First-principles data

* Li2MgF4 in C2/m: r2SCAN meta-GGA (remark: without LO-TO splitting) maximum zone-center phonon frequency (no LO-TO splitting) 605 cm^-1
* strontium nitride fluoride in R-3m: HSE06 hybrid DFT calculated minimum direct energy gap 2.69 eV